Al4Ga4N7P (Cm), neutral antisite Ga on the Al sublattice (site 4 of 4), 32-atom cell, μi = μi(pure element) by r2SCAN+D4 (remark: doubtful: it includes the strain energy of another functional's geometry) → formation enthalpy 1.84 eV
C6CrTi3V2 (C2/m), Sc-on-Ti substitution (site 1 of 2), 1 in every 6 substituted by PET-OMat-S (machine-learned potential) → energy of substitution 0.76 eV
Ga4As3Sb (C2221) by r2SCAN+SOC → theoretical widest band gap in the vicinity of the Fermi level 0.416 eV, theoretical energy gap between occupied and unoccupied states 0.416 eV; vs experimental value: GaAs0.75Sb0.25 (alloy, F-43m): band gap = 1.08 eV (film, 300 K, photoemission)
Sr2CaNbO6 (P21/c), neutral O vacancy (site 1 of 3), 40-atom cell, from the pure elements by DFT-r2SCAN → formation enthalpy -0.75 eV
NiO2Rb3 (1 0 0) surface (P4_2/mnm), thickness t = 6.2 Å by DFT-r2SCAN → DOS within ~0.2 eV of EF 0.664 states/eV per atom, largest local magnetic moment (spin contribution) 1.006 μ_B
Ag2Cu3Pd6 (R-3m), Pt-on-Pd substitution (next to 6 Cu and 6 Pd), x_Pt = 5.56% by r2SCAN+D3(BJ)-ATM → DOS within ~0.4 eV of EF 0.684 states/eV per atom
Mo3Nb2W (0 1 0) surface (Cmmm), thickness t = 13.5 Å by DFT-HSE06 → theoretical bandgap 0.00 eV
Cl2H3Rb5 (0 1 0) surface (C2/m), thickness t = 8.7 Å by DFT-HSE06 → film thickness measured between the outermost atomic centers 7.096 angstrom, shortest interatomic distance d_min 2.835 angstrom
Nb3Au2 (I4/mmm), V substituting for Nb (next to 2 Au and 12 Nb), 1 in 15 by rev-vdW-DF2 (remark: doubtful: it includes the strain energy of another functional's geometry) → energy of substitution 0.34 eV
Pb5S4SeSnTe (Pm) by DFT-r2SCAN (remark: doubtful) → effective mass of electrons 0.39 mₑ
AcBrFI, Cl-on-F substitution in a sheet, 1 in every 9 substituted by DFT-PBEsol → theoretical widest band gap in the vicinity of the Fermi level 3.688 eV, theoretical energy gap between occupied and unoccupied states 3.688 eV
N4W3Zr3 (1 0 0) surface (C2), thickness t = 3.9 Å by DFT-PBEsol → surface energy σ 2.30 J/m2